Simulation summary

When unstrained CoFe (ordered CsCl type, Pm-3m) is measured, the saturation moment per atom is 2.5 μB (298 K, atomically ordered, approximate value). With SCAN, we obtain for CoFe [Cmmm] (+1% uniaxial strain along [001], other dimensions held) a magnetic moment per atom of 2.33 μB/atom.